DFT results

When BiMn [#194] (without spin polarization) is calculated with DFT (PBE), the DOS near E_F (about ±0.4 eV) is 1.250 states/eV per atom and the energy relative to the FM-initialized state is 683.1 meV per Mn atom.
We ran r2SCAN meta-GGA on Pt2SeTe3 [#6] and found that its DOS near E_F (about ±0.4 eV) is 0.302 states/eV per atom.
We ran PBE+rVV10L on TaRbF3 [#221] (constrained to the RbVF3 lattice) (remark: doubtful: a missing or small moment may come from starting with too little spin, or none) and found that its DOS near E_F (about ±0.4 eV) is 0.829 states/eV per atom.
We ran DFT (PBEsol) on Mn5Sn3 [P63/mcm] and found that its DOS near E_F (about ±0.4 eV) is 0.688 states/eV per atom, its spin polarization P close to the Fermi level is -39.09 % and its maximum atom-resolved spin moment is 3.282 μB.
We ran AM05 on ThCr2Si2-type Co2LaP2 [#139] (without spin polarization) and found that its DOS near E_F (about ±0.4 eV) is 0.798 states/eV per atom and its ΔE vs. the FM-initialized calculation is 1.59 meV per Co atom.
We ran DFT (PBEsol) on InBiH6 [#123] (P4/mmm ordering, 33% unlike pairs) (remark: doubtful) and found that its DOS near E_F (about ±0.4 eV) is 0.117 states/eV per atom.
We ran PBE+D3(BJ) on ReMo3S8 [#44] (-1.5% biaxial strain parallel to (010), zero out-of-plane strain) and found that its DOS near E_F (about ±0.4 eV) is 0.231 states/eV per atom, its total energy per atom referenced to zero strain is 6.148 meV/atom and its mean biaxial stress (tension positive) is -3.781 GPa.
We ran revPBE on MoO2 [#102] (constrained to the MnO2 lattice) and found that its DOS near E_F (about ±0.4 eV) is 0.592 states/eV per atom.
We ran DFT-LDA on Mo2NbTaS8 [#6] and found that its DOS near E_F (about ±0.4 eV) is 0.519 states/eV per atom.
When LuLa4Sc3Si4 [C2/m] (+1% uniaxial strain along [001]) is calculated with WC, the DOS near E_F (about ±0.4 eV) is 1.098 states/eV per atom.
When Pt7TiSi5Ge3 [#6] is calculated with DFT (PBEsol), the DOS near E_F (about ±0.4 eV) is 0.399 states/eV per atom.
When ReW3Se8 [#187] (at p = 3 GPa) is calculated with PBE+D3(BJ) (remark: doubtful: the average over energy may be far from the value at the Fermi level itself, and can even change the other way), the DOS near E_F (about ±0.4 eV) is 0.243 states/eV per atom.